Simulation summary

compound & symmetry & experiment & theory & result \\
\hline
MnPd3Al & Cmcm & - & r²SCAN & V_zz at the Mn nucleus 0.64 ×10²¹ V/m²; asymmetry parameter of the electric field gradient at Mn 0.61; size of the Mn NMR quadrupolar coupling C_Q 5.12 MHz; highest-frequency Mn NQR line 1.44 MHz; V_zz at the Al nucleus 0.36 ×10²¹ V/m²; asymmetry parameter of the electric field gradient at Al 0.27 \\
Y7Te2 & Pnma & - & r²SCAN+rVV10 & crystal density 5.22 g/cm3 \\
Hf2ZrTaN & P4/mmm & - & r²SCAN & incompressibility 171 GPa \\
Co5Al3 & Cmmm & - & r²SCAN & interband part of Im ε(ω) at a photon energy of 0.5 eV 39; interband part of Im ε(ω) at a photon energy of 0.75 eV 16; interband part of Im ε(ω) at a photon energy of 1 eV 20; interband part of Im ε(ω) at a photon energy of 1.25 eV 33; interband part of Im ε(ω) at a photon energy of 1.5 eV 30; interband part of Im ε(ω) at a photon energy of 2 eV 13 \\
Sc3RhInGa2Ge2 & Amm2 & - & r²SCAN & σ_abs/V for a small spherical nanoparticle in water at λ = 400–700 nm 9.7 μm²/μm³; σ_abs/V for a small spherical nanoparticle in water at λ = 700–1350 nm 3.5 μm²/μm³ \\
kesterite-type Cu2ZnSnS4 & - & refractive index 1.912 (at 193.7 nm, 300 K, spectroscopic ellipsometry) & r²SCAN shifted to the HSE06 gap & ordinary-ray index of refraction at a wavelength of 589 nm 3.17; index of refraction for c-polarized light (589 nm) 3.07 \\
ZnBe3O4 & I-42m & - & r²SCAN shifted to the HSE06 gap & E_onset (direct absorption, α = 1/μm) 6.39 eV; calculated onset–gap separation (E_onset − E_gap) 0.02 eV; E_onset (direct absorption, α = 10/μm) 7.04 eV; direct optical absorption coefficient α at λ = 589 nm 0.00 per μm; maximum theoretical PV efficiency for a 0.5-micrometer-thick absorber (direct absorption only) 0.0 % \\
YAuSnSe3 & Pnma & - & r²SCAN & r²SCAN energy gap without spin-orbit interaction 0.31 eV \\